- trigonal MgBe₂P₂ in P3̄m1, (112̄0) surface plane, 12.7 Å thick layer: HSE06 ionization potential (IP) 5.05 eV
- rhombohedral Pt₂CuZn in R3̄m: MACE-MPA-0 (machine-learned potential) elastic tensor component C44 54.70 GPa, VRH Poisson's ratio 0.356, polycrystalline longitudinal sound velocity 4.168 km s⁻¹, speed of sound (shear waves, polycrystal) 1.973 km s⁻¹, elastic-constant Debye temperature TD 271.4 K
- monoclinic ordered Sc₂As₀.₅Sb₀.₅Bi in P2/m, Te_Sb defect, substitution level 1/4: PBEsol substitution energy -0.66 eV
- tetragonal Cu₂ZnSnS₄ in I4̄, Si_Sn defect, substitution level 1/5: HSE06 theoretical width of the largest electronic gap close to EF 1.624 eV, theoretical E_gap (HOMO-LUMO) 1.624 eV
- tetragonal RuIr₆Ni in P4/mmm: HSE06 DOS near EF (about ±0.4 eV) 0.748 states/eV per atom
- A15 Nb₃Pt, Gd_Nb defect, substitution level 1/24: r2SCAN substitution energy 0.96 eV
- monoclinic Zr₂InS₄ in P2/m, Vac_S⁰ defect (site 1 of 2), supercell of 28 atoms: vdW-DF-cx DOS near EF (about ±0.4 eV) 0.403 states/eV per atom
- tetragonal Hf₂ZrCo₃ in P4/mmm: r2SCAN (remark: doubtful) magnetization M 0.49 μB per atom
- hexagonal LaAg₃In₂ in P6₃/mmc: PBEsol softest optical mode frequency at q = 0 (negative if unstable) 34.89 1/cm
- MgHgTe2 in P3m1, (11-20) surface, 9.2 Å film: HSE06 theoretical energy band gap 2.14 eV
- Mg2Mo3O8 in P63mc, Mn substituting for Mg (4-fold site), 1 in 4: PBEsol+DMFT highest long-lived on-site d-electron moment in the paramagnetic (PM) phase 4.767 μ_B, largest instantaneous d-shell moment m_inst 4.792 μ_B
- BaPbFeNbO6 in F-43m: PBEsol+SOC largest local magnetic moment (spin contribution) 3.938 μ_B, maximum absolute m_orb over all atomic sites 0.024 μ_B
- monoclinic Sn₂HfF₈ in C2/m, two-dimensional crystal, 2 monolayers: HSE06 theoretical energy band gap 5.53 eV
- tetragonal Ir₄Pt₅ in I4/mmm, (110) surface plane, 11.7 Å thick layer: PBEsol surface energy per unit area 3.06 J/m2
- CoCr₂Te₄, (001) slab, ≈12-Å-thick layer, indices in the ordered crystal's lattice basis: HSE06 DOS near EF (about ±0.2 eV) 0.304 states/eV per atom, spin polarisation of the electronic states near the Fermi level 58.97 %, largest local magnetic moment (spin contribution) 3.600 μ_B
- LaYIrGa, (010) film, about 10 Å thick (on the ordered crystal's own axes), with In for the outermost Ga: PBEsol theoretical energy band gap 0.00 eV